{"compound": "In2AsSb", "space_group": "Pmc2_1, No. 26", "system": "neutral Sb monovacancy, 32-atom cell", "method": "r²SCAN", "remark": "doubtful: the moment doesn't fit the electron count, so bands are partly filled on this k-mesh", "net spin moment of the cell [μB]": 0.750, "largest spin moment on one atom [μB]": 0.133}
{"compound": "TiVMo6", "space_group": "P4/mmm, No. 123", "system": "W on the vanadium site, 1 in 4", "method": "GGA-PBEsol", "substitution energy [eV]": 0.14}
{"compound": "Rh2Pd", "space_group": "P-3m1, No. 164", "method": "HSE", "calculated band gap [eV]": 0.00}
{"compound": "Rb2NiBr5", "space_group": "I4mm, No. 107", "system": "(100) surface, 18.6 Å film", "method": "r²SCAN", "electron affinity [eV]": 5.85}
{"compound": "Hf5VNb2Co4", "space_group": "I4/mmm, No. 139", "method": "HSE12s", "net moment [μB per atom]": 0.50}
{"compound": "TaNb3W4", "space_group": "Pmmm", "method": "HISS", "bulk modulus [GPa]": 263}
{"compound": "Zr4Cu6AlGa", "space_group": "Fmm2, No. 42", "method": "r²SCAN", "energy of formation [eV per atom]": -0.27}
{"compound": "GeP", "space_group": "R-3m, No. 166", "system": "nanosheet, 2 layers", "method": "rVV10", "electron affinity [eV]": 4.99}
{"compound": "ZrTeHI", "space_group": "R3m, No. 160", "system": "nanosheet, 2 layers", "method": "HISS", "mean electron mass [electron masses]": 1.26}
{"compound": "W5S7Se3", "space_group": "Cm, No. 8", "system": "nanosheet, 2 layers", "method": "r2SCAN+D3(BJ)", "cleavage energy [J/m²]": 0.48}
{"compound": "Pb4CdS5", "space_group": "I4/m, No. 87", "system": "(001) surface, 11.7 Å film", "method": "HSE", "mean distance to the nearest neighbour [Å]": 2.698, "distance between the film's outermost nuclei [Å]": 8.873, "shortest distance between two atoms [Å]": 2.656}
{"compound": "Pb2CdSTe2", "space_group": "P-3m1, No. 164", "system": "(11-20) surface, 6.5 Å film", "method": "HSE", "mean distance to the nearest neighbour [Å]": 2.775, "distance between the film's outermost nuclei [Å]": 4.510, "shortest distance between two atoms [Å]": 2.611}
{"compound": "Lu2MnSe4", "space_group": "Fd-3m", "system": "S substituting for Se, 6.25% S", "method": "GGA-PBEsol", "net spin moment of the cell [μB]": 20, "largest spin moment on one atom [μB]": 4.246}
{"compound": "TiSnNbS6", "space_group": "Cm", "system": "Bi substituting for Sn, 25% Bi", "method": "r2SCAN+D3(BJ)", "lattice constant a [Å]": 13.18, "lattice constant b [Å]": 3.510, "lattice constant c [Å]": 8.470, "mean distance from the doped site to its 6 nearest neighbours [Å]": 2.704, "change in volume per atom [%]": 1.691}
{"compound": "Ba2PtPd", "system": "film, in (100) orientation,, about 11 Å thick (on the ordered crystal's own axes), with Ni for the outermost Pd", "method": "r²SCAN", "work function [eV]": 2.42}
{"compound": "LiNbO2", "space_group": "P6_3/mmc, No. 194", "system": "Pt on the Li site, 1 in 8", "method": "r²SCAN", "calculated widest gap near the Fermi level [eV]": 1.649, "calculated gap between filled and empty levels [eV]": 0.000}
{"compound": "In7N6As", "space_group": "P1, No. 1", "system": "neutral N monovacancy (site 3 of 6), 28-atom cell, from the pure elements", "method": "LDA", "remark": "doubtful: it includes the strain energy of another functional's geometry", "defect formation energy [eV]": 2.07}
{"compound": "HfZrPtSe6", "space_group": "Cm, No. 8", "system": "Cr on the Pt site, 16.7% Cr", "method": "HSE", "remark": "doubtful: the cells may differ in a second way, such as a distortion that only some of them made, so their differences needn't come from the stated change", "calculated widest gap near the Fermi level [eV]": 0.867}
{"compound": "MgCu2SiSe3Te", "space_group": "Cm, No. 8", "system": "(010) surface, 8.2 Å film", "method": "r2SCAN+SOC", "ionization potential [eV]": 5.67}
{"compound": "CaZnGe", "space_group": "P-62m, No. 189", "system": "(10-10) surface, 17.9 Å film", "method": "BEEF-vdW", "remark": "doubtful: it includes the strain energy of another functional's geometry", "surface energy [J/m²]": 0.95}
{"compound": "Ni2Al5", "space_group": "C2/c, No. 15", "system": "(001) surface, 13.2 Å film", "method": "PET-OMat-S (machine-learned potential)", "surface energy [J/m²]": 1.50}
{"compound": "Mg2LaSi2", "space_group": "I4/mmm, No. 139", "system": "As on the Si site, 4.17% As", "method": "HSE", "density of states within about 0.4 eV of the Fermi level [states/eV per atom]": 0.339}
{"compound": "SnGe", "space_group": "P63/mmc", "system": "(10-10) surface, 11.2 Å film, hydrogen-capped", "method": "r²SCAN", "ionization potential [eV]": 4.54}
{"compound": "Y2PtZn3", "space_group": "Pmm2, No. 25", "system": "In on the Zn site (next to 2 Pt and 1 Zn), 1 in 24", "method": "HSEsol", "density of states within about 0.4 eV of the Fermi level [states/eV per atom]": 0.519}
{"compound": "Zr4CuN2", "space_group": "P2_1/m, No. 11", "method": "r2SCAN+rVV10", "density of states within about 0.4 eV of the Fermi level [states/eV per atom]": 0.461}
{"compound": "2H-AlN", "system": "Pt on the Al site, 1 in 36", "method": "SOGGA", "remark": "doubtful: it includes the strain energy of another functional's geometry", "substitution energy [eV]": 7.48}
{"compound": "Pt2NiCu5", "space_group": "Pbam", "system": "neutral Pt-on-Ni antisite, 32-atom cell, from the pure elements", "method": "r²SCAN", "defect formation energy [eV]": -0.18}
{"compound": "MgZn2S2Se", "space_group": "Cm, No. 8", "method": "evGW0@r2SCAN", "calculated widest gap near the Fermi level [eV]": 3.670, "calculated gap between filled and empty levels [eV]": 3.670}
{"compound": "NiRe2O8", "space_group": "P-3m1, No. 164", "method": "vdW-DF2", "hole mass (harmonic mean over directions) [m_e]": 3.374, "largest spin moment on one atom [μB]": 1.617}
{"compound": "In3Ga2As2Sb3", "space_group": "I-4m2, No. 119", "system": "(100) surface, 8.7 Å film", "method": "optB88-vdW", "electron affinity [eV]": 4.28}
{"compound": "FrMnBr3", "space_group": "P6_3/mmc, No. 194", "method": "GGA-PBEsol", "remark": "not the ground state", "shear modulus (Hill average) [GPa]": 6.89, "Young's modulus (Hill average) [GPa]": 17.91, "elastic constant C11 [GPa]": 26.51, "elastic constant C12 [GPa]": 9.54, "elastic constant C13 [GPa]": 5.90, "elastic constant C33 [GPa]": 39.99}
{"compound": "SrAu2Cu", "space_group": "R-3m, No. 166", "system": "(10-10) surface, 10.2 Å film", "method": "GGA-PBEsol", "density of states within about 0.2 eV of the Fermi level [states/eV per atom]": 0.353}